{"compound": "A-La2O3", "system": "substitutional N impurity at the O site complexed with a substitutional N impurity at the O site, charge +1, spin 1/2, on the O site with 6 La at a mean 2.73 Å and the O site with 4 La at a mean 2.39 Å, about Cs symmetry, nucleus: La with 6 O at 2.35 to 2.78 Å and 1 N at 2.65 Å, 2.65 Å from the atom with the most spin", "method": "r²SCAN on HSE06 geometries", "remark": "this charge is never the stable one; the isotropic part lacks core polarization", "isotropic ¹³⁹La hyperfine coupling a [MHz]": 64.8, "axial ¹³⁹La hyperfine coupling b (A∥ = a + 2b) [MHz]": 13.4}